Simulation summary

* tetragonal Ga₂Se₂Te (space group I4₁md, tetragonal): AM05 (remark: doubtful: it includes the strain energy of another functional's geometry) formation energy -0.50 eV/atom
* tetragonal RuCoFeCr (space group I4̄m2, tetragonal), 1 + 1 superlattice: MACE-MPA-0 (machine-learned potential) formation energy 0.08 eV/atom
* orthorhombic Pt₂Co₂Ru₂NbTa (space group Pmmm, orthorhombic), 1 + 1 superlattice: hybrid DFT (HSE06) (remark: doubtful: it includes the strain energy of another functional's geometry) formation energy -0.35 eV/atom
* Nb2SeS (space group Pmm2), 2 + 2 superlattice: PET-OMat-S (machine-learned potential) formation energy -0.71 eV/atom
* tetragonal FeLaGe₃ (space group I4mm, tetragonal): PET-OMat-S (machine-learned potential) formation energy -0.53 eV/atom
* La2Ir3NiP4 (space group P-4m2): MS-PBEl (remark: doubtful: it includes the strain energy of another functional's geometry) formation energy -0.97 eV/atom
* Y2InGaC2O2 (space group P3m1), 2 + 2 superlattice: SCAN (remark: doubtful: it includes the strain energy of another functional's geometry) formation energy -1.44 eV/atom
* monoclinic Al₄RuOs (space group P2₁/c, monoclinic), 2 + 2 superlattice: PET-MAD-S 1.6 (machine-learned potential) formation energy -0.63 eV/atom